compound	symmetry	case	functional	remark	result
freestanding (100) film of cubic-phase CeO2 (fluorite, space group Fm-3m) with a thickness of 6 cation layers	-	1 HF(ads) per side per cell, cell area 29 Å²	r2SCAN+rVV10	not checked against measurements	vertical distance from cation layer 1 to cation layer 2, counted from the surface and averaged over the upper and lower faces 2.707 Å; vertical distance from cation layer 2 to cation layer 3, counted from the surface and averaged over the upper and lower faces 2.717 Å; vertical distance from cation layer 3 to cation layer 4, counted from the surface and averaged over the upper and lower faces 2.713 Å
hydroxylated α-Al2O3(0001) (5.1 terminal OH/nm², 5.1 bridging OH/nm²)	-	O atom (bonded to H and C, and to Al of the surface; donating an H bond to O) of intact adsorbed EtOH, at a coverage of 0.73/nm²	r2SCAN ΔSCF on r2SCAN+rVV10 geometries	a bond of the surface opens	O 1s BE (vs. E_vac of the adsorbate-free surface, one-point calibration to experiment) 539.95 eV; XPS chemical shift of O 1s from the substrate component 3.43 eV; O 1s XPS shift due to initial-state effects, measured from the substrate's own peak 2.66 eV; O 1s XPS shift due to final-state effects, measured from the substrate's own peak 0.77 eV
Mo at the Ir/TiN coincidence phase boundary with (111) planes facing each other and N-terminated TiN	-	1 solute per 1.02 nm², 16:13 surface unit cell match, twist angle 13.9°, TiN strain 0.8% and 0.8%	PBEsol	the same calculation in r2SCAN missed its lab check; an idealized interface, with no sites tried inside the TiN	Rice-Wang change in work of separation per solute atom, solute on the TiN fracture surface (negative if embrittling) 1.32 eV
OH-terminated amorphous SiO2 (4.1 OH nm⁻²)	-	band of the symmetric C-H stretch of CH2 bonded to C and N (the higher in wavenumber of 2 such; one mode per cell) at the reacting site before the step (O)2Hf(NEtMe)2* + H2O → (O)2Hf(NEtMe)(OH)* + HNEtMe (earlier: Hf(NEtMe)4 binds at O-H and loses NEtMe as HNEtMe, then the grafted group loses NEtMe as HNEtMe to another O-H), computational cell 1.5 nm² in area	r2SCAN+rVV10	one small patch, and a learned potential made the glass	mean internuclear distance r of the bonds taking part in the stretch 1.099 Å; Cartesian interatomic force constant along the bond 28.1 eV/Å²
unsupported (101) nanosheet comprising 6 cationic layers of t-ZrO2 (P42/nmc)	-	indexed on a 3.6 × 3.6 × 5.2 Å cell, with 2 H2O taken up on each face, doped with 1 La for Zr and 1 interstitial H per 45 Å² cell, dopants in the middle layers	PBEsol on r2SCAN+rVV10 geometries	not checked against measurements; sensitive to the arrangement of H	magnitude of the change in the vacuum-level step ΔE_vac due to doping 0.55 eV
a-HfO2/a-In2O3 stack	-	O atom (bonded to 1 S at 1.64 Å and 2 Hf at 2.10 to 2.29 Å; bonded to the added S; 1.7 Å into the amorphous HfO2 from the interface) at an O vacancy with added S (charge +2; 2.6 Å into the amorphous HfO2 from the interface) in a stack	HSE06 ΔSCF	atoms' shifts narrowly missed their lab check; one small model of the interface; includes a wider rearrangement of the stack; includes this model's interface dipole	ΔEB(O 1s) referenced to the average line position inside the a-In2O3 layer without the defect 1.99 eV
RuF5 adsorbed on Ru(0001) precovered with 7.9 CO per nm²	-	1.02 nm² cell	r2SCAN+rVV10//rev-vdW-DF2	the same calculation in rev-vdW-DF2 missed its lab check on clean surfaces	energy of adsorption (negative = exothermic) -3.97 eV; ΔE_ads relative to the clean surface (positive = weaker adsorption) 0.95 eV
cubic Y2O3	Ia-3	vacancy of O next to a vacancy of Y, charge -2, spin 1/2, on the Y site with 6 O at a mean 2.28 Å, about C1 symmetry, nucleus: Y with 5 O at 2.22 to 2.30 Å, 4.2 Å from the atom with the most spin	r2SCAN on HSE06 geometries	-	integrated spin magnetization in the atom's Voronoi volume 0.262 electrons
Te substituting for Cu at the Σ9 (221)[1-10] symmetric tilt grain boundary in fcc Cu	-	one Te per 0.39 nm² of grain boundary, 0 K tensile test along the boundary normal without Poisson contraction, 80-site bicrystal, smallest width 5.1 Å, boundary separation 12 Å, strain referenced to the pristine bicrystal length, tensile positive	PBEsol	-	tensile stress at 0% strain -6.1 GPa; tensile stress at 3% strain 0.5 GPa; tensile stress at 6% strain 5.7 GPa; tensile stress at 9% strain 9.7 GPa
SiH2I2(ads) → SiHI2(ads) + H(ads) on Si-terminated CoSi2(111), iPr-amd-precovered at 1.3 nm⁻²	-	1.49 nm² cell, iPr-amd: N,N'-diisopropylacetamidinate	harmonic transition-state theory on optB88-vdW//rev-vdW-DF2	the same calculation in rev-vdW-DF2 missed its lab check on clean surfaces' barriers; the barrier may be too low, as DFT didn't follow the whole path	log10 of the rate constant of the forward reaction in s⁻¹ at 200 °C 7.2; log10 of the rate constant of the forward reaction in s⁻¹ at 300 °C 8.2; log10 of the rate constant of the forward reaction in s⁻¹ at 400 °C 8.9; log10 of the reverse rate coefficient in s⁻¹ per surface site at 300 °C, for unit coverages of the reacting species 1.4; log₁₀ of the reaction probability per gas-surface collision at 300 °C, without blocking by the layer -2.7
m-zirconium dioxide	-	silver dopant on a zirconium site (Ag_Zr), N↑ − N↓ equivalent to 0 μB at q = -1 and 1 μB at q = -2	HSE06	such values missed their lab check	relaxation energy in charge state -1, from the equilibrium geometry of charge state -2 1.15 eV; Huang–Rhys factor S for relaxation in charge state -1 from the geometry of charge state -2 31; effective vibrational energy ħΩ of the charge -1 state along the -1/-2 configuration coordinate 31 meV; relaxation energy in charge state -2, from the equilibrium geometry of charge state -1 1.23 eV; Huang–Rhys factor S for relaxation in charge state -2 from the geometry of charge state -1 36; effective vibrational energy ħΩ of the charge -2 state along the -1/-2 configuration coordinate 29 meV
protonolysis reaction SiH2I2(g) + H2O2(g) → SiHI2OOH(g) + H2(g)	-	-	r2SCAN-D4//ωB97X-D3(BJ)	the same calculation in ωB97M-V missed its lab check on activation energies	enthalpy barrier at 298 K with respect to the free reactants on the singlet potential energy surface 110.0 kJ mol⁻¹
amorphous Ga-Zn-O with Ga:Zn = 2:1	-	Zn atom (bonded to 4 O; 3.73 Å from the defect) at interstitial H (charge -1; as H on metal; nearest metals Zn at 1.7 Å, Ga at 1.7 Å, Ga at 2.8 Å, Ga at 3.0 Å and Ga at 3.4 Å)	r2SCAN	not checked against measurements; a learned potential made the glass; usually not the lowest form at this charge; without the cell's charged background, about 0.2 eV higher per unit of positive charge; with the core hole its sign may differ	initial-state ΔBE(Zn 1s) vs. the Zn mean in the defect-free film -0.68 eV; change in the atom's initial-state Zn 1s binding energy on introducing the defect -0.05 eV
adsorbate-free Pd(111)	-	Cl atom (in Cl3Si; bonded to Si, and to Pd of the surface) of reacted Si2Cl6 (split into Cl3Si (on Pd), 2 × Cl (on Pd) and ClSi (on Pd)), at a coverage of 0.95/nm²	RPBE ΔSCF on r2SCAN+rVV10 geometries	not checked against measurements; other products may be lower	ΔBE(Cl 2p3/2) vs. Cl bonded to Si in Si2Cl6(g) (adsorbate-free surface work function Φ added) -3.03 eV
3C-SiC (F-43m) with In on 6.25% of the C sites (3.0×10²¹ cm⁻³)	-	periodic array of neutral dopants, at the undoped r2SCAN lattice, no spin-orbit coupling	LAK on r2SCAN geometries	not checked against measurements; the valence band edge is ill-defined	calculated mean energy of the second-lowest minority-spin in-gap impurity band relative to the VBM 1.80 eV; calculated lower edge of the second-lowest minority-spin impurity band in the band gap relative to the VBM 1.37 eV; calculated top of the second-lowest in-gap impurity band (minority spin) vs. VBM 2.22 eV; filled fraction of the second-lowest in-gap impurity band (minority spin) 50 %; indium fraction of the 2nd-lowest minority-spin impurity band in the gap 31 %; contribution of the neighbors of In to the second-lowest minority-spin impurity band in the gap 26 %
shorted capacitor of polar (Pca21) Hf0.5Zr0.5O2 (001) on Ti-ended TiN(111) and under Ta(110)	-	8 cation planes thick, ordered alloy, rock-salt TiN and bcc Ta strained to fit the film, abrupt single-domain model, polarization counted from cubic fluorite, polarized toward the top interface	HSE06 band edges on the r2SCAN+rVV10 line-up	this method missed its lab check	conduction-band offset from the electrode Fermi level (P away from the interface) 1.42 eV; electron Schottky barrier height with polarization pointing toward the interface 2.14 eV; hole SBH at the interface on the tail side of the polarization vector 4.36 eV; hole barrier height for polarization directed toward the interface 3.65 eV
an O vacancy in amorphous In-Ga-Zn oxide (In:Ga:Zn = 1:4:1)	-	-	r2SCAN	a learned potential made the glass; not checked against measurements	site-to-site spread (SD) of the lowest single-jump vacancy barrier, q = +2 0.26 eV
orthorhombic PZO	-	iron dopant on a lead site (Fe_Pb), at the 4g position with 4 O nearest neighbors at 2.50 Å on average, using the elemental phases as reservoirs	HSE06	a hybrid suits this metal reservoir poorly; not checked against measurements	midgap formation energy -0.19 eV; defect charge state q (EF at midgap) 0.00 e; ΔEf(q = +3) with the Fermi energy at the VBM -2.68 eV; ΔEf(q = +2) with the Fermi energy at the VBM -2.43 eV; ΔEf(q = +1) with the Fermi energy at the VBM -1.79 eV; ΔEf(q = 0) with the Fermi energy at the VBM -0.19 eV
subsurface N (interstitial) at stepped Rh(211)	-	weakest-bound of 7 N_ads per cell (9.9 nm⁻²) taken to its lowest-energy site with depth between 2.15 and 4.3 Å, the rest remaining N_ads	rev-vdW-DF2	metastable, as a structure with another adatom moved lies lower	signed vertical distance of N above the clean slab's top atoms -2.93 Å; N–Rh nearest-neighbour distance 1.87 Å; distance from N to its nearest N neighbor in the adlayer 4.25 Å; atoms-in-molecules (AIM) charge of nitrogen -0.72 e
zinc-blende indium(III) phosphide	-	phosphorus–magnesium defect pair (P_In–Mg_In), charge -1, C1 symmetry, local vibrational mode: the 3rd highest of 14 found about its light atoms	r2SCAN	further local modes may be missing	harmonic frequency ω 370 cm-1; harmonic wavenumber for a supercell of 64 lattice sites with single-k-point sampling 374 cm-1; harmonic frequency with ²⁶Mg replacing ²⁴Mg at the defect's Mg site 364 cm-1
excess W atom in non-crystalline TiB2	-	relaxed from the largest voids, site-averaged	r2SCAN	not checked against measurements; a learned potential made the glass; the glass settled further at some sites; an estimate, as the glass settled further at some sites	solution energy referenced to bulk W -0.19 eV
clean NiAl(110)	-	etch step CHF3(g) → CHF (on 1 Ni) + 2 F (each on 1 Al) (CHF3 breaking its C-F bond), periodic surface cell, 0.92 nm² in area	transition-state theory on r2SCAN+rVV10	not checked against measurements; its electronic state is in doubt	log10 of the gas-surface reaction rate per open site in s⁻¹ at 1 Torr and 25 °C, gas phase as the initial state -10.0; log10 of the gas-surface reaction rate per open site in s⁻¹ at 1 Torr and 250 °C, gas phase as the initial state -4.0; log10 of the gas-surface reaction rate per open site in s⁻¹ at 1 Torr and 600 °C, gas phase as the initial state -0.5; log10 of the surface reaction rate constant in s⁻¹ at 25 °C, from the adsorbed state -2.6; log10 of the surface reaction rate constant in s⁻¹ at 250 °C, from the adsorbed state 4.3
gas-phase dissociation SbCl2(OSiMe3) → SbCl2 + OSiMe3	-	-	ωB97M-V//ωB97X-D3(BJ)	not checked against measurements	D_0 3.83 eV
Ga-site Si near the a-Al2O3/a-InGaZnO4 interface	-	0.3 Å deep in the a-InGaZnO4 layer measured from interface 2, bonded to 5 O	HISS	one site in one model; involves a charge at which the stack's own anions bond to each other; not converged with the cell's size; an unsure charge correction; the same calculation in HSE06 missed its lab check	U_eff (q = +2) -0.77 eV